{"formula": "zinc-blende InP", "sg": "F-43m", "case": "interstitial Ni, neutral", "xc": "HSE06", "distance between Ni and its 3 nearest P neighbours [Å]": 2.36, "distance between Ni and its 3 nearest In neighbours [Å]": 2.63}